Simulation summary

We ran DFT-r2SCAN on the (010) surface of PbGe5O12 (P2) (remark: may be polar) and found that its surface energy per unit area is 1.18 J/m2.

When the (10-3) surface of KNaAl2Sb8 (P21/m) is calculated with r²SCAN+rVV10 (remark: perhaps lowered by a distortion), the surface energy per unit area is 0.58 J/m2.

When RbTlCdS3 (Cc) (temperature: 300) is calculated with Boltzmann equation in r²SCAN+rVV10, the lattice thermal conductivity (κxx + κyy + κzz)/3 at room temperature (r2SCAN, BTE) is 0.47 W/(m K), the smallest eigenvalue of the κL tensor at room temperature (r2SCAN-BTE) is 0.31 W/(m K), the lattice thermal conductivity anisotropy ratio κ_max/κ_min at room temperature (BTE, r2SCAN) is 1.80, the mean phonon Γ/ω (r2SCAN+vdW, 300 K) is 6.4 % and the wave-like tunneling fraction of the lattice thermal conductivity at room temperature from r2SCAN with van der Waals corrections is 46 %.

When the Ag3Cd3In (010) surface (Ama2) is calculated with DFT-PBEsol, the electron work function is 4.32 eV.

We ran DFT-r2SCAN on Eu2HoTaO6 (P2_1/c) (remark: 4f moments left out) and found that its maximum local magnetic moment is 6.65 μ_B, its μ0M is 0.00 T and its lowest energy among non-FM spin configurations, referenced to FM is -3 meV per magnetic atom.

We ran r²SCAN+rVV10 on In6Ga4Te25 (C2/m) and found that its computed Kane energy at the minimum direct band gap is 0.00 eV.

When ScTiCu3 (I4mm) is calculated with DFT-r2SCAN, the shear modulus is 45 GPa and the E-modulus is 120 GPa.

We ran HSE06+D3 on NaSnN (R3m) and found that its computed direct band gap is 2.50 eV, its density is 5.22 g/cc and its decomposition energy (negative if stable) is 31 meV/atom.

We ran DFT-r2SCAN on MoB3 (R-3m) and found that its incompressibility is 280 GPa.

We ran HSEsol on Ga4SiTe4 (I-4) and found that its computed bandgap is 1.63 eV.

We ran r²SCAN+rVV10 on Tl2HgS4 (I-4) and found that its incompressibility is 32 GPa.

When BSb3N (P-3) is calculated with DFT-r2SCAN, the total magnetic moment per atom is 0.00 μB per atom.